DFT results

LAK on r2SCAN geometries gives an In atom (bonded to 6 O; 3.77 Å from the defect) at an O vacancy (charge 0; the missing O was bonded to 4 In; nearest metals In at 1.8 Å, In at 2.1 Å, In at 2.4 Å, In at 2.6 Å and In at 3.8 Å) in amorphous In-Ga-Zn oxide (In:Ga:Zn = 3:1:1) (remark: such values missed their lab check, which had only other elements; a learned potential made the glass; the sign means little, as η is near 1) a quadrupole coupling C_Q of ¹¹⁵In of -157 MHz.
r2SCAN+rVV10 predicts that aluminum-doped Hf0.75Zr0.25O2 in the polar Pca2_1 phase, Al on 6.25% of cation sites with compensating V_O on 1.56% of O sites (zero pressure, one Hf23Zr7Al2O63 SQS) (remark: not checked against measurements) has a theoretical band gap (counting any defect levels) of 4.12 eV.
r²SCAN predicts that Be migration by the vacancy mechanism in WSi2 (I4/mmm) (on Si's site, paired with a vacancy of Si) has a Bader charge of Be (at the transition state) of 1.56 e, a magnetic moment of Be (at the transition state) of 0 μB, a relaxation volume (at the transition state) of -2.7 Å³, a shortest Be-W distance (at the transition state) of 2.37 Å and a shortest Be-Si distance (at the transition state) of 2.47 Å.
optB88-vdW//rev-vdW-DF2 predicts that CH3CH(CH3)NH adsorbate on Al/Cu-terminated η2-CuAl(001) slab (axes b < c < a) (remark: the same calculation in rev-vdW-DF2 missed its lab check) has a formation energy (against CH4(g), NH3(g) and H2(g)) of 0.47 eV.
rev-vdW-DF2 gives the band of the O-H stretch of weakly hydrogen-bonded OH bonded to Si (the higher in wavenumber of 2 such; one mode per cell) at the reacting site after the step O-H* + RuCpEt(CO)2 → O-Ru(C5H5)(CO)2* + C2H6 on α-cristobalite SiO2(101) slab bearing 4.9 single silanols (≡Si-OH) per square nanometer of surface (simulation cell of 1.6 nm²) (remark: not checked against measurements; the product may have lower forms) an infrared intensity (per cell, field normal to the surface) of 52 km/mol.
r2SCAN-D4/SMD//B3LYP-D4 predicts that the wet-etch step in which aqueous NH2O⁻ breaks the Ge-H bond of SiGe (modeled as the cluster GeH(SiH3)2-H) (reactants plus 3 explicit H2O, etchant conc. 1 M, direct non-adduct route) (remark: this method missed its lab check; ωB97M-V's barriers for Ge and SiGe are far above those from measured etch rates) has a Gibbs energy barrier at 25 °C (largest rise from the reactants or any minimum reached first) of 112.8 kJ/mol and a log10 of the Eyring rate per bond in s⁻¹ (25 °C, 1 mol/L of etchant) of -7.0.
r2SCAN+rVV10 gives one Cr atom on free-standing pristine monolayer 1H-WSe2, at 6% biaxial tension (at the saddle point for penetration through the sheet) (remark: the top is a crossing of two electronic states) a deformation energy of the sheet of 1.78 eV.
r²SCAN predicts that Pmc2₁ MgZnO2 with an Nb-for-Mg substitution level of 3.12% (6.6×10²⁰ cm⁻³) (ordered alloy, neutral dopants in a periodic supercell, undoped r2SCAN lattice parameters, without SOC) (remark: not checked against measurements) has a mean energy of the lowest majority-spin Nb d level in the conduction band (above the valence band edge) of 3.04 eV, a bottom of the lowest majority-spin Nb d level in the conduction band (above the valence band edge) of 2.99 eV, a top of the lowest majority-spin Nb d level in the conduction band (above the valence band edge) of 3.06 eV, a filling of the lowest majority-spin Nb d level in the conduction band of 100 % and a share on Nb of the lowest majority-spin Nb d level in the conduction band of 78 %.